With r2SCAN, we obtain for SmPaGe2O8 (I-4m2) (remark: 4f levels left out) a formation energy with SOC of -2.884 eV per atom.